Computed values

We ran r2SCAN+rVV10 on Sn3Ge3Se2Te4 (Cm) (under an applied pressure of 6 GPa) and found that its a-axis length is 21.38 Å, its length of lattice vector b is 4.121 Å, its lattice parameter c is 7.220 Å, its D_calc is 6.870 g/cm^3, its mean nearest-neighbour (NN) spacing is 2.824 Å and its min. Ge–1NN distance is 2.801 Å. When B4P2AsSb (Amm2) (under an applied pressure of 2.5 GPa) is calculated with PET-OMAD-S+D3(BJ) (machine-learned potential), the average volume per atom is 12.9 Å^3/atom.